Compound, Space group, Theory, Result
Tl4Pm3HoS8, R-3m, r2SCAN+rVV10, electron effective mass for density of states calculations 1.3 m₀; 300 K effective density of conduction-band states N_C 3.8e+19 per cm³; gap to the next-higher conduction band 0.09 eV; effective hole mass 0.36 m₀; density-of-states mass m_d* for holes 0.38 m₀; VB effective density of states at room temperature 5.9e+18 per cm³
ScTiCu₄Ga₂, "P4/mmm, tetragonal", r²SCAN, average Bader charge of Sc 1.49 e; average Bader charge of Ti 1.36 e; average Bader charge of Cu -0.61 e; average Bader charge of Ga -0.20 e
Sr₂Pd₃CuZn₄, "P4̄m2, tetragonal", r²SCAN, intensity reflection coefficient at 450 nm 55 %; intensity reflection coefficient at 550 nm 70 %; intensity reflection coefficient at 633 nm 72 %; intensity reflection coefficient at 650 nm 73 %
Mn₃W(PO₄)₆, "R3, rhombohedral", r2SCAN+U, magnetisation μ_0M 0.084 T
CaMg₄Zn₂, "P4₂/mnm, tetragonal", r²SCAN, ε_2 at 0.5 eV excluding the intraband (Drude) term 106; ε_2 at 0.75 eV excluding the intraband (Drude) term 74; ε_2 at 1 eV excluding the intraband (Drude) term 54; ε_2 at 1.25 eV excluding the intraband (Drude) term 45; ε_2 at 1.5 eV excluding the intraband (Drude) term 30; ε_2 at 2 eV excluding the intraband (Drude) term 14
Tl₆Te₃S, "C2/m, monoclinic", r2SCAN+rVV10, Tl 6s partial density of states at the Fermi level per eV per Tl atom 0.006; Tl 6p partial density of states at the Fermi level per eV per Tl atom 0.016; Te 5s partial density of states at the Fermi level per eV per Te atom 0.002; Te 5p partial density of states at the Fermi level per eV per Te atom 0.046; S 3p partial density of states at the Fermi level per eV per S atom 0.010
SrNi₅Ge₂, "Immm, orthorhombic", r²SCAN, B_0 119 GPa
ThTc₂Si₂, "I4/mmm, tetragonal", r²SCAN, N(E_F) 0.89 per eV per atom
Mg₄PdIn₃, "P4/mmm, tetragonal", r²SCAN, formation energy from the elements -0.3 eV atom⁻¹
Y₄Ru₂Zn, "R3̄m, rhombohedral", r²SCAN, average Bader charge of Y 1.42 e; average Bader charge of Ru -2.39 e; average Bader charge of Zn -0.89 e
PdCuAuZn, "F4̄3m, cubic", r²SCAN, ε_2 at 3 eV excluding the intraband (Drude) term 7.0; ε_2 at 5 eV excluding the intraband (Drude) term 5.8
LiScPdSn, "F4̄3m, cubic", r²SCAN, electron band mass 0.91 m₀
La₃Ru₄Ga₄, "I4̄3m, cubic", r²SCAN, B_0 110 GPa
MnPtPuO₆, "C2/c, monoclinic", r2SCAN+U, absolute value of the spin moment μ_S at the Mn site (SOC included) 3.44 μ_B; absolute value of the spin moment μ_S at the Pu site (SOC included) 2.67 μ_B; net spin magnetisation including spin-orbit coupling 6.85 μB per formula unit
La4Ag3Zn2, P-3m1, r²SCAN, ε_2 at 0.5 eV excluding the intraband (Drude) term 86; ε_2 at 0.75 eV excluding the intraband (Drude) term 58; ε_2 at 1 eV excluding the intraband (Drude) term 29; ε_2 at 1.25 eV excluding the intraband (Drude) term 28; ε_2 at 1.5 eV excluding the intraband (Drude) term 28; ε_2 at 2 eV excluding the intraband (Drude) term 19
Ba2GaUO6, Fm-3m, HSE, magnitude of the largest U magnetic moment within atomic spheres 0.87 μ_B